r2SCAN and r2SCAN+rVV10 predicts that β-BiI in C2/m has an optical permittivity ε_opt of 8.70, an ionic dielectric constant of 8.14, an index of refraction of 2.95, a birefringence Δn of 0.633, a normal-incidence reflectance below the band gap of 0.244 and an electronic polarizability volume of 13.9 Å³ per formula unit.
HSE06 gives merwinite (tricalcium magnesium disilicate) an optical permittivity ε_opt of 2.94, an index of refraction of 1.71, a birefringence Δn of 0.022, a normal-incidence reflectance below the band gap of 0.069 and an electronic polarizability volume of 15.4 Å³ per formula unit. Measurements on it find a refractive index of 1.7 (merwinite, at 589 nm) and a size of the birefringence of 0.01 (merwinite, at 589 nm).
PBEsol on HSE06 bands predicts that conduction electrons in A-lanthanum sesquioxide (remark: The power factor isn't converged with the carriers' mesh of wavevectors) has a conductivity effective mass along a at room temperature of 1.4 m₀ and a conductivity effective mass m*_σ along c (T = 300 K) of 1.1 m₀.
r2SCAN+rVV10 gives rubidium copper vanadium sulfide (Rb₂CuVS₄) in Fddd, no. 70 (300 K) a median v_g of heat-carrying phonons along the κ_max direction of 1.9 km s⁻¹ and a median relaxation time of heat-carrying phonons along the highest-κ direction of 3.3 ps.